Simulation summary

ordered Ga0.5Al0.5P in P-4m2
functional: GLLB-SC
electron effective mass: 0.50 m_0

α-cesium tin bromide
functional: PBE
electron effective mass: 0.13 m_0